At the PBE level, galena (lead monosulfide) (Fm-3m, #225) shows a Poisson's ratio (Hill average) of 0.260, a longitudinal speed of sound in a polycrystal of 3.571 km/s, a transverse speed of sound in a polycrystal of 2.034 km/s and an elastic Debye temperature of 224.3 K. As measured, it has a Poisson's ratio of 0.28 (galena, isotropic mean value for mineral), a longitudinal speed of sound of 4.08 km/s (cubic, 298 K), a transverse speed of sound of 1900 m/s, or 1.9 km/s (300 K, ultrasonic pulse-echo) and a Debye temperature of 228 K. According to r2SCAN, Cs3MnCo2F9 (P63/mmc, #194) has a largest spin moment on one atom of 4.600 μB. According to PET-OMat-S (machine-learned potential), ordered NaCoP0.25As0.75 (Pmm2, #25) (remark: without LO-TO splitting) has a highest zone-center phonon of 359 cm-1. According to r2SCAN+D3(BJ), HfSSe (P2/m, #10) has a formation energy of -1.7 eV/atom. At the mBJ level, HfVO4 (P-4m2, #115) (remark: doubtful) shows an electron effective mass of 1.35 m_e. According to PBEsol, white tin (elemental tin) (at 2 GPa) has a resistivity times mean free path, ρλ (in the basal plane) of 7.676 10⁻¹⁶ Ω m² and a resistivity times mean free path, ρλ (along c) of 8.934 10⁻¹⁶ Ω m². At the r2SCAN level, NaBaHfBiO6 (F-43m) (-2.25% uniaxial strain along [110]) (remark: doubtful) shows a hole mass (harmonic mean over directions) of 1.462 m_e. At the PBE level, Na3MgYSe4 (P-43m, #215) shows a volume of 29 Å³/atom. At the PBEsol level, KSr2AsI2 (P-6m2) shows a lowest optical phonon at the zone centre (negative if imaginary) of 44.40 cm⁻¹. According to LAK, InAlO3 (P63/mmc, #194) has a hole mass (harmonic mean over directions) of 1.534 m_e. According to PBE0@PBE, ZrGeSi2O8 (P3, #143) has a theoretical smallest direct gap of 7.287 eV. At the PBE level, YAl2BN4 (Pm, #6) (using the ScAl2BN4 cell parameters) shows a hole mass (harmonic mean over directions) of 1.944 m_e.